Q: What does r2SCAN meta-GGA give for Ca5MgFe4(CO3)12 (#2)?
A: The gain of a spin spiral over the lowest collinear order is 2.3 meV per magnetic atom, the twist of the spin spiral is 235 ° per nm and the period of the spin spiral is 15 Å.

Task: estimate the r2SCAN meta-GGA result for the (11-1) facet of LiAlH4 (#14).
Answer: ionization potential 6.3 eV